{"formula": "tetragonal Zn2GaTaN4", "sg": "I-42m, tetragonal", "xc": "r²SCAN", "net moment [μB/atom]": 0.0}
{"formula": "TaHg2In3Se2", "sg": "P-6m2", "xc": "r2SCAN+rVV10", "density [g/cm³]": 9.32, "energy above competing phases [meV/atom]": 28, "cohesive energy [eV/atom]": 3.26, "states at Fermi level [per eV per atom]": 0.31}
{"formula": "tetragonal BaNiAsH", "sg": "P4/nmm, tetragonal", "xc": "r²SCAN", "energy of formation [eV/atom]": -0.7}
{"formula": "tetragonal Li2TlAlS4", "sg": "I-42m, tetragonal", "xc": "mBJ", "calculated excess of the least direct gap over the band gap in mBJ [eV]": 0.10}